Computed values

crystal & system & theory & remark & ionization energy [eV] \\
\hline
Ge$_{2}$PBr & two-dimensional structure, biaxially strained in plane by -1% & DFT-r2SCAN & - & 5.4 \\
ZrSe2 & sheet, +1.2% uniaxial strain along a shortest lattice vector & DFT-PBE & - & 5.6 \\
Sb$_{3}$GaSe$_{4}$Te$_{2}$ & two-dimensional structure, biaxially strained in plane by +6% & WC & doubtful & 5.1 \\
GeS (germanium(II) sulfide) & two-dimensional structure, biaxially strained in plane by -1.2% & DFT-r2SCAN & - & 5.3 \\
BiSbSeTe$_{2}$ & two-dimensional structure & DFT (LDA) & doubtful & 5.7 \\
Bi$_{5}$SbSe$_{9}$ & two-dimensional structure & HSE06@PBE & - & 6.2 \\
GaSe (gallium monoselenide) & two-dimensional structure, lattice parameters set to GaTe values & DFT-PBEsol & - & 5.6 \\
WTe$_{2}$ (tungsten(IV) telluride) & two-dimensional structure & DFT (LDA) & - & 4.9 \\
ZnGeBr$_{6}$ & two-dimensional structure & DFT-PBEsol & - & 7.0 \\
HfSeTe & sheet & HSEsol & - & 5.1 \\
MoSe$_{2}$ (molybdenum(IV) selenide) & two-dimensional structure, lattice parameters set to MoS$_{2}$ values & DFT-HSE06 & - & 5.6 \\
MgGeI4 & sheet & PW91 & - & 5.8 \\
GeSb$_{2}$SeTe$_{3}$ & two-dimensional structure & r2SCAN+rVV10 & doubtful & 4.8 \\
Pt₃SSe₄Te & 2D form, uniaxially strained by +1.6% along a shortest lattice vector & DFT-PBEsol & doubtful & 5.8 \\
ScBCO & two-dimensional structure & DFT (LDA) & doubtful & 4.8 \\
SnGeSeTe & two-dimensional structure, uniaxial strain ε$_{xx}$ = +2%, x ∥ shortest lattice vector & DFT (LDA) & doubtful & 5.0 \\
BiSbS3 & sheet & DFT-r2SCAN & doubtful & 6.2 \\
WMoSe$_{4}$ & two-dimensional structure, uniaxial strain of +1.5% in the sheet plane, transverse to the shortest primitive vector & DFT-PBEsol & - & 5.3 \\
BN & sheet & DFT-PBEsol & - & 5.9 \\
Hf3S5Se & sheet, -0.75% biaxial strain in its plane & DFT-HSE06 & - & 6.6 \\
ZrS$_{2}$ (zirconium disulphide) & two-dimensional structure, biaxially strained in plane by +2% & PBE0@PBE & - & 7.4 \\
BiCl$_{3}$ (bismuth(III) chloride) & two-dimensional structure, uniaxial strain of -1.6% in the sheet plane, transverse to the shortest primitive vector & revPBE & - & 7.7 \\
Pb$_{2}$Sn$_{2}$I$_{7}$Br & two-dimensional structure, biaxially strained in plane by +4% & DFT-HSE06 & - & 6.8 \\
RbF & sheet & vdW-DF-cx & - & 5.3 \\